{"compound": "zinc-blende ZnSe", "space_group": "F-43m, #216", "system": "vacancy-mediated Ti diffusion on the Zn sublattice, net charge 0", "method": "DFT (r2SCAN)", "migration barrier in all three dimensions [eV]": 1.23, "max. ETS over solute jumps [eV]": 1.01}
{"compound": "BeO", "system": "F migration by the interstitial mechanism, wurtzite, charge +1", "method": "RPA+ on HSE06's orbitals", "remark": "At the highest saddle the closed shell isn't the lowest electronic state; this method missed its lab check", "migration energy for three-dimensional diffusion [eV]": 2.61}
{"compound": "BN", "system": "Br migration by the interstitial mechanism, zinc-blende, charge +1", "method": "DFT (r2SCAN)", "remark": "this method missed its lab check", "migration energy for three-dimensional diffusion [eV]": 5.71}
{"compound": "bulk 2H-MoS2", "system": "Ag diffusing interstitially, singly positive", "method": "RPA+ on r²SCAN's orbitals", "remark": "this method missed its lab check", "diffusion barrier in the (0 0 1) plane [eV]": 0.48}
{"compound": "rock-salt MgO", "system": "Co diffusing interstitially, singly positive, unpaired electrons: 2", "method": "CCSD(T) embedded in RPA+", "remark": "The program warned of embedding_open_shell_cut; this method missed its lab check", "migration energy for three-dimensional diffusion [eV]": 0.31}
{"compound": "wurtzite ZnO", "space_group": "P63mc, #186", "system": "vacancy-mediated Sc diffusion on the Zn sublattice, singly negative", "method": "DFT (r2SCAN)", "migration energy in the (0 0 1) plane [eV]": 1.20, "max. ETS over solute jumps [eV]": 0.72, "upper limit of the migration energy for three-dimensional diffusion [eV]": 1.30}
{"compound": "monoclinic HfO2", "space_group": "P21/c, #14", "system": "Mg diffusing interstitially, doubly positive", "method": "hybrid DFT (HSE06)", "migration energy in the (-1 0 2) plane [eV]": 2.71}
{"compound": "fluorite-type CaF2", "space_group": "Fm-3m, #225", "system": "vacancy-mediated Cd diffusion on the Ca sublattice, doubly negative", "method": "DFT (r2SCAN)", "migration barrier in all three dimensions [eV]": 2.11, "max. ETS over solute jumps [eV]": 1.85}
{"compound": "WC-type NbN", "space_group": "P-6m2, #187", "system": "N vacancy hopping, path: the easiest", "method": "r²SCAN on a learned potential's paths", "E_mig [eV]": 3.74}
{"compound": "C54 TiSi2", "space_group": "Fddd, #70", "system": "N diffusing interstitially", "method": "DFT (r2SCAN)", "migration barrier along [0 1 1] [eV]": 0.93, "upper limit of the migration energy for three-dimensional diffusion [eV]": 0.96}
{"compound": "β-Ga2O3", "system": "S diffusing interstitially, net charge 0", "method": "DFT (r2SCAN)", "remark": "this method missed its lab check", "migration barrier along [0 1 0] [eV]": 0.44}
{"compound": "bixbyite Y2O3", "space_group": "Ia-3, #206", "system": "B diffusing interstitially, triply positive", "method": "hybrid DFT (HSE06)", "migration barrier in all three dimensions [eV]": 2.28}
{"compound": "4H-SiC", "system": "F diffusing interstitially, singly positive", "method": "RPA+ on r²SCAN's orbitals", "remark": "r2SCAN's gap at that k-point is only 0.31 eV in one structure, and the RPA is unsure at small gaps; this method missed its lab check", "diffusion barrier in the (0 0 1) plane [eV]": 1.74}
{"compound": "AlN", "system": "Be migration by the interstitial mechanism, wurtzite, charge +2", "method": "RPA+ on r²SCAN's orbitals", "remark": "The lowest form's or the saddle's largest moves, in the smaller cell and then in HSE06, add up to over 0.8 Å, so HSE06's value is less sure; this method missed its lab check", "diffusion barrier in the (0 0 1) plane [eV]": 0.94}
{"compound": "WC-type RuB", "system": "B vacancy hopping, path: the easiest", "method": "r²SCAN on a learned potential's paths", "E_mig [eV]": 0.81}
{"compound": "zinc-blende InP", "system": "W diffusing interstitially, singly positive, unpaired electrons: 1", "method": "DFT (r2SCAN)", "remark": "The search reached its limit of time before it had tried every likely hop, so a lower path is likelier than usual; If the spin changes on the way, to 3 unpaired electrons, the barrier in r2SCAN could be as low as 0.95 eV; If the spin changes on the way, to 3 unpaired electrons, the barrier in HSE06 could be as low as 0.78 eV", "migration energy for three-dimensional diffusion [eV]": 1.17}
{"compound": "β-Si3N4", "system": "Fe diffusing interstitially, net charge 0, unpaired electrons: 2", "method": "hybrid DFT (HSE06)", "remark": "this method missed its lab check", "migration barrier along [0 0 1] [eV]": 0.40}
{"compound": "rhombohedral YOF", "system": "Y vacancy hopping, triply negative", "method": "RPA+ on HSE06's orbitals", "remark": "not checked against measurements", "migration energy for a single jump over the shortest distance (3.58 Å) [eV]": 3.39}
{"compound": "ZnMoO4", "space_group": "P2/c", "system": "O migration by the vacancy mechanism, charge: -2, path: the easiest", "method": "HSE06 on a learned potential's paths", "E_mig [eV]": 1.02}
{"compound": "zinc-blende AlAs", "system": "W diffusing interstitially, net charge 0", "method": "hybrid DFT (HSE06)", "remark": "At the highest saddle the closed shell isn't the lowest electronic state; If the spin changes on the way, to 2 unpaired electrons, the barrier in r2SCAN could be as low as 2.65 eV", "migration energy for three-dimensional diffusion [eV]": 2.98}
{"compound": "monoclinic ZrO2", "system": "In diffusing interstitially, triply positive", "method": "hybrid DFT (HSE06)", "remark": "this method missed its lab check", "diffusion barrier in the (-1 0 2) plane [eV]": 2.03}
{"compound": "cubic Zn8TeSe7", "space_group": "F-43m, #216", "system": "Zn diffusing interstitially, ion charge: 2, path: the easiest", "method": "r²SCAN on a learned potential's paths", "E_mig [eV]": 0.53}
{"compound": "θ-Al2O3", "system": "Na diffusing interstitially, singly positive", "method": "RPA+ on HSE06's orbitals", "remark": "this method missed its lab check", "migration barrier along [0 1 0] [eV]": 0.40}
{"compound": "bixbyite In2O3", "system": "Br diffusing interstitially, singly positive", "method": "CCSD(T) embedded in RPA+", "remark": "this method missed its lab check", "migration energy for three-dimensional diffusion [eV]": 1.17}